PET-MAD-S 1.6 (machine-learned potential) run on MoSTe, sheet, biaxial strain ε∥ = +3% finished: E_strain = 22.17 meV atom⁻¹, average in-plane stress σ2D (+ tensile, − compressive) = 3.459 N/m
PBEsol run on cubic Sc3BSn in Pm-3m, uniaxial strain ∥ [111]: -2% finished: E_strain = 3.979 meV atom⁻¹, uniaxial normal stress (compression negative) = -3.147 GPa
PBE run on rhombohedral In2ScGaO6 (indium scandium gallium oxide) in R3, uniaxial strain ∥ [11-20]: -1.6% finished: E_strain = 1.999 meV atom⁻¹, uniaxial normal stress (compression negative) = -3.140 GPa
PBEsol run on rhombohedral TlBiSe2 (thallium bismuth selenide) in R-3m, +2% biaxial strain parallel to (0001), zero out-of-plane strain finished: E_strain = 6.684 meV atom⁻¹, mean in-plane stress σ∥ (positive = tensile) = 1.888 GPa
MEAM (force field) run on rhombohedral Co-Cu compound CoCu in R-3m, uniaxial strain ∥ [11-20]: +0.75% finished: E_strain = 0.396 meV atom⁻¹, uniaxial normal stress (compression negative) = 1.441 GPa
PET-OMAD-S (machine-learned potential) run on Ti2SSe3, sheet, uniaxial strain of +1.5% in the sheet plane, transverse to the shortest primitive vector finished: E_strain = 1.350 meV atom⁻¹, uniaxial stress as force per unit width (positive for tension) = 0.843 N/m
PBEsol run on trigonal ScGaAl2N4 (scandium gallium aluminum nitride) in P3m1, +0.75% (0001) biaxial strain finished: E_strain = 1.321 meV atom⁻¹, mean in-plane stress σ∥ (positive = tensile) = 2.530 GPa
PET-MAD-S 1.6 (machine-learned potential) run on rhombohedral Li8PbO6 (octalithium plumbate) in R-3, +6.75% shear, axes [1-100] and [0001] finished: E_strain = 7.837 meV atom⁻¹, τ = 4.143 GPa